Simulation summary

r2SCAN+rVV10 fit to orders, Monte Carlo gives rhombohedral WCrF6 [R-3] a Curie temperature by the fit to orders of 112 K.

r2SCAN+U fit to orders, Monte Carlo gives MnGa4O8 [C2/m] a Curie temperature by the fit to orders of 22 K.

r2SCAN+U+rVV10 fit to orders, Monte Carlo predicts that triclinic MnBr2 [P-1] (transition: Curie) has a Curie temperature by the fit to orders of 42 K.

r2SCAN+U fit to orders, Monte Carlo predicts that orthorhombic Fe2MnO4 [Imma] (transition: Curie) has a Curie temperature by the fit to orders of 804 K. Experimentally, Fe2MnO4 (spinel, Fd-3m) has a Curie temperature of 565 K.

r2SCAN+U fit to orders, Monte Carlo predicts that tetragonal Mn3KO4 [I-4] (transition: Curie) has a Curie temperature by the fit to orders of 142 K.

r2SCAN+U fit to orders, Monte Carlo gives monoclinic FeOF [Cm] (transition: Curie) a Curie temperature by the fit to orders of 422 K.

r2SCAN+U fit to orders, Monte Carlo predicts that monoclinic MnLaO3 [P2_1/c] has a Curie temperature by the fit to orders of 565 K. Measurements on MnLaO3 (rhombohedral, R-3c) find a Curie temperature of 140 K.

r2SCAN+U fit to orders, Monte Carlo gives KCoCrF6 [F-43m] (transition: Curie) a Curie temperature by the fit to orders of 75 K.

r2SCAN+U fit to orders, Monte Carlo predicts that monoclinic VTiF6 [P2_1/c] has a Curie temperature by the fit to orders of 33 K.

r2SCAN+U fit to orders, Monte Carlo predicts that rhombohedral MnRbCl4 [R-3] (transition: Curie) has a Curie temperature by the fit to orders of 261 K.

r2SCAN+rVV10 fit to orders, Monte Carlo predicts that Li4MnO4F [I-4] (transition: Curie) has a Curie temperature by the fit to orders of 12 K.

r2SCAN+rVV10 fit to orders, Monte Carlo predicts that CrWI6 [R3] has a Curie temperature by the fit to orders of 141 K.